First-principles data

Ba2Pd4InSn3 (C222) by r2SCAN meta-GGA -> density of electronic states g(E) within roughly 0.4 eV on either side of the Fermi level 0.563 states/eV per atom